{"compound": "orthorhombic IrSc3O7", "space_group": "C2221, no. 20", "method": "r2SCAN meta-GGA", "remark": "not the ground state", "density of states N(E) averaged over approximately EF ± 0.4 eV [states/eV per atom]": 0.172, "near-EF spin polarization [%]": -49.39, "largest atomic spin magnetic moment [μB]": 0.978}
{"compound": "cubic Al16Rh7Ti6", "space_group": "Fm-3m, no. 225", "method": "HSE12", "density of states N(E) averaged over approximately EF ± 0.4 eV [states/eV per atom]": 0.360}